compound & symmetry & case & method & remark & surface energy γ [J/m²] \\
\hline
HfTi5Te2 & P-4m2 & (111) surface & r²SCAN+rVV10 & - & 1.49 \\
Rh3PbSn2 & P-62m & (10-10) surface & r2SCAN & - & 1.28 \\
(0001)-oriented Th8Al12La6CaNaSi12O20 surface & R-3m & - & r2SCAN & - & 0.50 \\
MgAu2O4 & I41/a & (211) surface & r2SCAN & may be polar & 1.29 \\
ZnBe2Te3 & P63mc & (21-30) surface & r2SCAN & - & 0.38 \\
(012)-oriented AsSF surface & P2_12_12_1 & - & r²SCAN+rVV10 & - & 0.27 \\
(21-31)-oriented Al3Zr5C surface & P6_3/mcm & - & r2SCAN & - & 1.91 \\
(11-22)-oriented AlB2-type LuB2 surface & - & - & r2SCAN & - & 2.45 \\
(001)-oriented Zn4Pr3Ca3Li2 surface & P4/mmm & - & r2SCAN & - & 0.46 \\
CuAuBe2 & Fm-3m & (331) surface & r2SCAN & - & 1.58 \\
(120)-oriented ZnLaO2F surface & Pnma & - & r2SCAN & - & 0.76 \\
(10-10)-oriented NbTi7N8 surface & P6_3/mmc & - & r2SCAN & - & 2.74 \\
(110)-oriented Sc2Mn5S8 surface & I-4m2 & - & r2SCAN & - & 0.53 \\
Al4Ge3O12 & C2/m & (100) surface & r2SCAN & - & 1.34 \\
(111)-oriented BeCl2 surface & I-43m & - & r2SCAN & - & 0.18 \\
(100)-oriented FeMgPrCaO6 surface & P2_1 & - & r2SCAN & - & 1.54 \\
(010)-oriented Ga9Sb13 surface & Amm2 & - & r²SCAN+rVV10 & - & 0.17 \\
CaPd3O4 & Pm-3n & (110) surface & r2SCAN & - & 1.78 \\
(100)-oriented RuTeSe surface & P2_13 & - & r2SCAN & - & 0.95 \\
(001)-oriented tetragonal beta-Bi2O3 surface & - & - & r2SCAN & - & 0.39 \\
(011)-oriented Na2Mg2AlP3O12 surface & Iba2 & - & r2SCAN & - & 1.11 \\
S & R-3 & (14-50) surface & r²SCAN+rVV10 & - & 0.19 \\
(116)-oriented Co4Mn3Ge surface & I4/mmm & - & r2SCAN & - & 2.23 \\
(2-1-12)-oriented AlFeCsH6 surface & P312 & spin-paired calculation & r²SCAN+rVV10 & perhaps lowered by a distortion & 0.50 \\
(221)-oriented Sn2Mg6NH surface & Fm-3m & - & r2SCAN & - & 0.74 \\
Ti2CoRu2IrAl2 & R3m & (01-18) surface, no spin & r2SCAN & may be polar & 2.80 \\
(0001)-oriented AlLiP2S6 surface & P-31c & - & r²SCAN+rVV10 & - & 0.11 \\
(01-12)-oriented Ti4Sc3N8 surface & R-3m & - & r2SCAN & - & 1.26 \\
KLiMgSiS4 & I-4 & (301) surface & r²SCAN+rVV10 & - & 0.60 \\
KF & P63/mmc & (11-24) surface & r2SCAN & - & 0.34 \\
(100)-oriented Mg2Li2NaKSi2S8 surface & P-4 & - & r²SCAN+rVV10 & - & 0.56 \\
(001)-oriented KCs3Se4 surface & Immm & - & r²SCAN+rVV10 & - & 0.25 \\